First-principles data

Task: estimate the DFT-HSE06 result for monoclinic InAl2As3 (Cc, no. 9).
Answer: p-type Fermi surface complexity factor calculated with the HSE06 hybrid functional 1.6, HSE06 hole effective mass along the lightest direction 0.47 mₑ, maximum effective mass of holes over all directions with the HSE06 hybrid functional 0.60 mₑ, minimum vertical separation between the two highest valence bands near the VBM (HSE06) 0.01 eV, assured hole complexity factor calculated with the HSE06 hybrid functional 1.6 and assured valence-band density of states effective mass at the HSE06 level 0.73 mₑ

Q: What does DFT-HSE06 give for orthorhombic InS (Pnnm, no. 58)?
A: The p-type Fermi surface complexity factor calculated with the HSE06 hybrid functional is 2.3, the HSE06 hole effective mass along the lightest direction is 0.35 mₑ, the maximum effective mass of holes over all directions with the HSE06 hybrid functional is 1.18 mₑ, the minimum vertical separation between the two highest valence bands near the VBM (HSE06) is 0.51 eV, the assured hole complexity factor calculated with the HSE06 hybrid functional is 2.3 and the assured valence-band density of states effective mass at the HSE06 level is 1.00 mₑ.

Task: estimate the DFT-HSE06 result for monoclinic Ag2TeO3 (P2_1/c, no. 14).
Answer: p-type Fermi surface complexity factor calculated with the HSE06 hybrid functional 0.9, HSE06 hole effective mass along the lightest direction 1.97 mₑ, maximum effective mass of holes over all directions with the HSE06 hybrid functional 5.13 mₑ, minimum vertical separation between the two highest valence bands near the VBM (HSE06) 0.03 eV, assured hole complexity factor calculated with the HSE06 hybrid functional 0.9 and assured valence-band density of states effective mass at the HSE06 level 2.77 mₑ

Task: estimate the DFT-HSE06 result for orthorhombic SrCa2CdO4 (Cmmm, no. 65).
Answer: p-type Fermi surface complexity factor calculated with the HSE06 hybrid functional 5.1, HSE06 hole effective mass along the lightest direction 0.74 mₑ, maximum effective mass of holes over all directions with the HSE06 hybrid functional 2.00 mₑ, minimum vertical separation between the two highest valence bands near the VBM (HSE06) 0.03 eV, assured hole complexity factor calculated with the HSE06 hybrid functional 3.2 and assured valence-band density of states effective mass at the HSE06 level 2.37 mₑ

Q: What does DFT-HSE06 give for monoclinic Ag3VO4?
A: The p-type Fermi surface complexity factor calculated with the HSE06 hybrid functional is 2.4, the HSE06 hole effective mass along the lightest direction is 0.69 mₑ, the maximum effective mass of holes over all directions with the HSE06 hybrid functional is 2.87 mₑ, the minimum vertical separation between the two highest valence bands near the VBM (HSE06) is 0.47 eV, the assured hole complexity factor calculated with the HSE06 hybrid functional is 2.4 and the assured valence-band density of states effective mass at the HSE06 level is 2.37 mₑ.

Q: What does DFT-HSE06 give for rhombohedral AlSiP (R3m, no. 160)?
A: The p-type Fermi surface complexity factor calculated with the HSE06 hybrid functional is 1.3, the HSE06 hole effective mass along the lightest direction is 0.47 mₑ, the maximum effective mass of holes over all directions with the HSE06 hybrid functional is 1.73 mₑ, the minimum vertical separation between the two highest valence bands near the VBM (HSE06) is 0.04 eV, the assured hole complexity factor calculated with the HSE06 hybrid functional is 1.3 and the assured valence-band density of states effective mass at the HSE06 level is 0.72 mₑ.

Q: What does DFT-HSE06 give for orthorhombic Ra2PrInTe5 (Cmc2_1, no. 36) (carriers: both) (remark: without spin-orbit coupling)?
A: The p-type Fermi surface complexity factor calculated with the HSE06 hybrid functional is 1.4, the assured hole complexity factor calculated with the HSE06 hybrid functional is 1.4 and the minimum vertical separation between the two highest valence bands near the VBM (HSE06) is 0.05 eV.

Q: What does DFT-HSE06 give for orthorhombic CaLa2O4 (Cmce, no. 64)?
A: The p-type Fermi surface complexity factor calculated with the HSE06 hybrid functional is 0.8, the HSE06 hole effective mass along the lightest direction is 1.61 mₑ, the maximum effective mass of holes over all directions with the HSE06 hybrid functional is 2.25 mₑ, the minimum vertical separation between the two highest valence bands near the VBM (HSE06) is 0.17 eV, the assured hole complexity factor calculated with the HSE06 hybrid functional is 0.8 and the assured valence-band density of states effective mass at the HSE06 level is 1.71 mₑ.

Q: What does DFT-HSE06 give for InGeSe (R-3m)?
A: The p-type Fermi surface complexity factor calculated with the HSE06 hybrid functional is 2.6, the HSE06 hole effective mass along the lightest direction is 0.09 mₑ, the maximum effective mass of holes over all directions with the HSE06 hybrid functional is 1.11 mₑ, the minimum vertical separation between the two highest valence bands near the VBM (HSE06) is 0.32 eV, the assured hole complexity factor calculated with the HSE06 hybrid functional is 2.6 and the assured valence-band density of states effective mass at the HSE06 level is 0.42 mₑ.

Q: What does DFT-HSE06 give for stannite CuZn2GaSe4 (I-42m)?
A: The p-type Fermi surface complexity factor calculated with the HSE06 hybrid functional is 1.0, the HSE06 hole effective mass along the lightest direction is 0.59 mₑ, the maximum effective mass of holes over all directions with the HSE06 hybrid functional is 0.76 mₑ, the minimum vertical separation between the two highest valence bands near the VBM (HSE06) is 0.01 eV, the assured hole complexity factor calculated with the HSE06 hybrid functional is 1.0 and the assured valence-band density of states effective mass at the HSE06 level is 0.70 mₑ.

Q: What does DFT-HSE06 give for orthorhombic SrLa2O4 (Cmce, no. 64)?
A: The p-type Fermi surface complexity factor calculated with the HSE06 hybrid functional is 0.9, the HSE06 hole effective mass along the lightest direction is 1.61 mₑ, the maximum effective mass of holes over all directions with the HSE06 hybrid functional is 1.97 mₑ, the minimum vertical separation between the two highest valence bands near the VBM (HSE06) is 0.14 eV, the assured hole complexity factor calculated with the HSE06 hybrid functional is 0.9 and the assured valence-band density of states effective mass at the HSE06 level is 1.64 mₑ.

Task: estimate the DFT-HSE06 result for monoclinic InAl3N4 (Cm, no. 8).
Answer: p-type Fermi surface complexity factor calculated with the HSE06 hybrid functional 3.3, HSE06 hole effective mass along the lightest direction 0.61 mₑ, maximum effective mass of holes over all directions with the HSE06 hybrid functional 34.36 mₑ, minimum vertical separation between the two highest valence bands near the VBM (HSE06) 0.16 eV, assured hole complexity factor calculated with the HSE06 hybrid functional 2.3 and assured valence-band density of states effective mass at the HSE06 level 2.42 mₑ

Task: estimate the DFT-HSE06 result for thortveitite-type Ca2As2O7.
Answer: p-type Fermi surface complexity factor calculated with the HSE06 hybrid functional 2.5, HSE06 hole effective mass along the lightest direction 2.09 mₑ, maximum effective mass of holes over all directions with the HSE06 hybrid functional 4.01 mₑ, minimum vertical separation between the two highest valence bands near the VBM (HSE06) 0.04 eV, assured hole complexity factor calculated with the HSE06 hybrid functional 1.2 and assured valence-band density of states effective mass at the HSE06 level 3.04 mₑ

Q: What does DFT-HSE06 give for monoclinic Zn2Si2AsP3 (C2, no. 5)?
A: The p-type Fermi surface complexity factor calculated with the HSE06 hybrid functional is 1.1, the HSE06 hole effective mass along the lightest direction is 0.27 mₑ, the maximum effective mass of holes over all directions with the HSE06 hybrid functional is 0.78 mₑ, the minimum vertical separation between the two highest valence bands near the VBM (HSE06) is 0.06 eV, the assured hole complexity factor calculated with the HSE06 hybrid functional is 1.1 and the assured valence-band density of states effective mass at the HSE06 level is 0.46 mₑ.

Task: estimate the DFT-HSE06 result for triclinic GaSe2 (P-1, no. 2).
Answer: p-type Fermi surface complexity factor calculated with the HSE06 hybrid functional 2.8, HSE06 hole effective mass along the lightest direction 1.21 mₑ, maximum effective mass of holes over all directions with the HSE06 hybrid functional 3.59 mₑ, minimum vertical separation between the two highest valence bands near the VBM (HSE06) 1.10 eV, assured hole complexity factor calculated with the HSE06 hybrid functional 2.5 and assured valence-band density of states effective mass at the HSE06 level 3.50 mₑ

Q: What does DFT-HSE06 give for orthorhombic MgCd2S3 (Cmc2_1, no. 36)?
A: The p-type Fermi surface complexity factor calculated with the HSE06 hybrid functional is 1.3, the HSE06 hole effective mass along the lightest direction is 1.46 mₑ, the maximum effective mass of holes over all directions with the HSE06 hybrid functional is 1.59 mₑ, the minimum vertical separation between the two highest valence bands near the VBM (HSE06) is 0.01 eV, the assured hole complexity factor calculated with the HSE06 hybrid functional is 1.3 and the assured valence-band density of states effective mass at the HSE06 level is 1.80 mₑ.

Q: What does DFT-HSE06 give for tetragonal ZrOS (P4/nmm, no. 129)?
A: The p-type Fermi surface complexity factor calculated with the HSE06 hybrid functional is 1.0, the HSE06 hole effective mass along the lightest direction is 0.48 mₑ, the maximum effective mass of holes over all directions with the HSE06 hybrid functional is 1.17 mₑ, the minimum vertical separation between the two highest valence bands near the VBM (HSE06) is 0.11 eV, the assured hole complexity factor calculated with the HSE06 hybrid functional is 1.0 and the assured valence-band density of states effective mass at the HSE06 level is 0.61 mₑ.

Q: What does DFT-HSE06 give for rhombohedral ZrSnO3 (R-3, no. 148)?
A: The p-type Fermi surface complexity factor calculated with the HSE06 hybrid functional is 1.0, the HSE06 hole effective mass along the lightest direction is 0.57 mₑ, the maximum effective mass of holes over all directions with the HSE06 hybrid functional is 0.64 mₑ, the minimum vertical separation between the two highest valence bands near the VBM (HSE06) is 2.18 eV, the assured hole complexity factor calculated with the HSE06 hybrid functional is 1.0 and the assured valence-band density of states effective mass at the HSE06 level is 0.57 mₑ.

Task: estimate the DFT-HSE06 result for rhombohedral GaGeTe (R-3m, no. 166).
Answer: p-type Fermi surface complexity factor calculated with the HSE06 hybrid functional 1.4, HSE06 hole effective mass along the lightest direction 0.10 mₑ, maximum effective mass of holes over all directions with the HSE06 hybrid functional 0.57 mₑ, minimum vertical separation between the two highest valence bands near the VBM (HSE06) 0.57 eV, assured hole complexity factor calculated with the HSE06 hybrid functional 1.4 and assured valence-band density of states effective mass at the HSE06 level 0.28 mₑ

Q: What does DFT-HSE06 give for triclinic Sn(SCN)2 (P-1, no. 2)?
A: The p-type Fermi surface complexity factor calculated with the HSE06 hybrid functional is 4.0, the HSE06 hole effective mass along the lightest direction is 0.40 mₑ, the maximum effective mass of holes over all directions with the HSE06 hybrid functional is 4.64 mₑ, the minimum vertical separation between the two highest valence bands near the VBM (HSE06) is 0.02 eV, the assured hole complexity factor calculated with the HSE06 hybrid functional is 3.7 and the assured valence-band density of states effective mass at the HSE06 level is 2.23 mₑ.

Task: estimate the DFT-HSE06 result for monoclinic Tl2Hg3Te4 (C2/c, no. 15).
Answer: p-type Fermi surface complexity factor calculated with the HSE06 hybrid functional 1.1, HSE06 hole effective mass along the lightest direction 0.21 mₑ, maximum effective mass of holes over all directions with the HSE06 hybrid functional 1.24 mₑ, minimum vertical separation between the two highest valence bands near the VBM (HSE06) 0.40 eV, assured hole complexity factor calculated with the HSE06 hybrid functional 1.1 and assured valence-band density of states effective mass at the HSE06 level 0.44 mₑ

Q: What does DFT-HSE06 give for trigonal Tl2SnSb2S6 (P-3, no. 147)?
A: The p-type Fermi surface complexity factor calculated with the HSE06 hybrid functional is 8.2, the HSE06 hole effective mass along the lightest direction is 1.19 mₑ, the maximum effective mass of holes over all directions with the HSE06 hybrid functional is 3.22 mₑ, the minimum vertical separation between the two highest valence bands near the VBM (HSE06) is 0.00 eV, the assured hole complexity factor calculated with the HSE06 hybrid functional is 5.2 and the assured valence-band density of states effective mass at the HSE06 level is 3.17 mₑ.

Q: What does DFT-HSE06 give for chalcopyrite CuGaS2 (I-42d, no. 122)?
A: The p-type Fermi surface complexity factor calculated with the HSE06 hybrid functional is 1.1, the HSE06 hole effective mass along the lightest direction is 0.67 mₑ, the maximum effective mass of holes over all directions with the HSE06 hybrid functional is 0.92 mₑ, the minimum vertical separation between the two highest valence bands near the VBM (HSE06) is 0.05 eV, the assured hole complexity factor calculated with the HSE06 hybrid functional is 1.1 and the assured valence-band density of states effective mass at the HSE06 level is 0.85 mₑ.

Q: What does DFT-HSE06 give for trigonal Zn5Te4S (P3m1, no. 156)?
A: The p-type Fermi surface complexity factor calculated with the HSE06 hybrid functional is 1.3, the HSE06 hole effective mass along the lightest direction is 0.23 mₑ, the minimum vertical separation between the two highest valence bands near the VBM (HSE06) is 0.09 eV, the assured hole complexity factor calculated with the HSE06 hybrid functional is 1.3 and the assured valence-band density of states effective mass at the HSE06 level is 0.41 mₑ.

Task: estimate the DFT-HSE06 result for trigonal RbPSe3 (P3_121, no. 152).
Answer: p-type Fermi surface complexity factor calculated with the HSE06 hybrid functional 3.0, HSE06 hole effective mass along the lightest direction 1.57 mₑ, minimum vertical separation between the two highest valence bands near the VBM (HSE06) 0.01 eV, assured hole complexity factor calculated with the HSE06 hybrid functional 3.0 and assured valence-band density of states effective mass at the HSE06 level 4.89 mₑ

Q: What does DFT-HSE06 give for Cd5Se4S (P3m1)?
A: The p-type Fermi surface complexity factor calculated with the HSE06 hybrid functional is 0.7, the HSE06 hole effective mass along the lightest direction is 0.54 mₑ, the minimum vertical separation between the two highest valence bands near the VBM (HSE06) is 0.08 eV, the assured hole complexity factor calculated with the HSE06 hybrid functional is 0.7 and the assured valence-band density of states effective mass at the HSE06 level is 0.63 mₑ.

Q: What does DFT-HSE06 give for monoclinic P2Se5 (P2_1/c, no. 14)?
A: The p-type Fermi surface complexity factor calculated with the HSE06 hybrid functional is 2.1, the HSE06 hole effective mass along the lightest direction is 1.04 mₑ, the maximum effective mass of holes over all directions with the HSE06 hybrid functional is 11.08 mₑ, the minimum vertical separation between the two highest valence bands near the VBM (HSE06) is 0.00 eV, the assured hole complexity factor calculated with the HSE06 hybrid functional is 2.1 and the assured valence-band density of states effective mass at the HSE06 level is 4.01 mₑ.

Q: What does DFT-HSE06 give for c-BAs?
A: The p-type Fermi surface complexity factor calculated with the HSE06 hybrid functional is 2.1, the HSE06 hole effective mass along the lightest direction is 0.33 mₑ, the maximum effective mass of holes over all directions with the HSE06 hybrid functional is 0.33 mₑ, the minimum vertical separation between the two highest valence bands near the VBM (HSE06) is 0.00 eV, the assured hole complexity factor calculated with the HSE06 hybrid functional is 2.1 and the assured valence-band density of states effective mass at the HSE06 level is 0.55 mₑ.

Q: What does DFT-HSE06 give for monoclinic CuCdAlS3 (Cm, no. 8)?
A: The p-type Fermi surface complexity factor calculated with the HSE06 hybrid functional is 6.5, the HSE06 hole effective mass along the lightest direction is 0.33 mₑ, the maximum effective mass of holes over all directions with the HSE06 hybrid functional is 32.63 mₑ, the minimum vertical separation between the two highest valence bands near the VBM (HSE06) is 0.36 eV, the assured hole complexity factor calculated with the HSE06 hybrid functional is 4.3 and the assured valence-band density of states effective mass at the HSE06 level is 1.99 mₑ.

Task: estimate the DFT-HSE06 result for cubic RuSeS (P2_13, no. 198).
Answer: p-type Fermi surface complexity factor calculated with the HSE06 hybrid functional 3.6, HSE06 hole effective mass along the lightest direction 2.27 mₑ, maximum effective mass of holes over all directions with the HSE06 hybrid functional 2.27 mₑ, minimum vertical separation between the two highest valence bands near the VBM (HSE06) 0.03 eV, assured hole complexity factor calculated with the HSE06 hybrid functional 2.9 and assured valence-band density of states effective mass at the HSE06 level 4.22 mₑ

Task: estimate the DFT-HSE06 result for orthorhombic Zn2BeO3 (Cmc2_1, no. 36).
Answer: p-type Fermi surface complexity factor calculated with the HSE06 hybrid functional 1.4, HSE06 hole effective mass along the lightest direction 1.43 mₑ, maximum effective mass of holes over all directions with the HSE06 hybrid functional 3.28 mₑ, minimum vertical separation between the two highest valence bands near the VBM (HSE06) 0.01 eV, assured hole complexity factor calculated with the HSE06 hybrid functional 1.4 and assured valence-band density of states effective mass at the HSE06 level 2.34 mₑ

Task: estimate the DFT-HSE06 result for rhombohedral SnP2S6 (R3, no. 146).
Answer: p-type Fermi surface complexity factor calculated with the HSE06 hybrid functional 7.2, HSE06 hole effective mass along the lightest direction 0.77 mₑ, maximum effective mass of holes over all directions with the HSE06 hybrid functional 40.2 mₑ, minimum vertical separation between the two highest valence bands near the VBM (HSE06) 0.03 eV, assured hole complexity factor calculated with the HSE06 hybrid functional 7.2 and assured valence-band density of states effective mass at the HSE06 level 4.27 mₑ